Calculated properties

Crystal; System; Method; Remark; Total electron-impact ionization cross section at 70 eV [Å²]; Total electron-impact ionization cross section at 100 eV [Å²]; Total electron-impact ionization cross section at 200 eV [Å²]; Total electron-impact ionization cross section at 500 eV [Å²]; Total electron-impact ionization cross section at 1000 eV [Å²]
gaseous AlCl2(iPr-amd); name: dichloro(N,N'-diisopropylacetamidinato)aluminium; binary-encounter-Bethe (BEB) theory on G0W0 levels//ωB97X-D3(BJ); not checked against measurements; 35.7; 34.6; 27.1; 15.7; 9.48